Crystal; Space group; System; Theory; Remark; Energy relative to the C2/m structure [meV/atom]
α-O; C2/m; started as C2/c; LDA; doubtful: it includes the strain energy of another functional's geometry; -5.76
FePdNi; P-6m2; -; AM05; doubtful: it includes the strain energy of another functional's geometry; 52.46
CdI2-type SiS2; -; -; HSE06+D3(BJ); doubtful: it includes the strain energy of another functional's geometry; -130.8
simple cubic BaBiO3; -; -; MACE-MPA-0 (machine-learned potential); -; 20.86